Computed values

Q: What does DFT (r2SCAN) give for MoCrW₂O₁₂ in P4 (remark: doubtful: it includes the strain energy of another functional's geometry)?
A: The energy of mixing from WMoO6 and WCrO6 in the P4cc structure is 14.07 meV/atom.